Calculated properties

formula; system; theory; remark; log10[uptake rate on W(110) / uptake rate on Si3N4] at 150 °C; log10[uptake rate on W(110) / uptake rate on Si3N4] at 250 °C; log10[uptake rate on W(110) / uptake rate on Si3N4] at 350 °C
bare W(110) versus amorphous Si3N4 with 4.3 NH2 and 4.3 NH per nm²; "initial uptake of HfCl4 after the inhibitor 2,2,6,6-tetramethyl-3,5-heptanedione (enol) (100 Pa; a layer with a one-molecule gap in each cell wherever it stays), precursor at 10 Pa"; transition-state theory on rev-vdW-DF2//r2SCAN+rVV10 (no better than guessing on published processes); "this method missed its lab check on sticking probabilities; first steps on ideal surfaces, not a film's selectivity; one patch of a glass that a learned potential made; the slab has a lower form; this approach missed its lab check on selectivity; uptake on Si3N4 may be too high; uptake on W(110) may be too high"; 0.0; 0.0; 0.0